L12 Pt3In by AM05 (remark: without LO-TO splitting) => highest zone-center phonon frequency 189 cm-1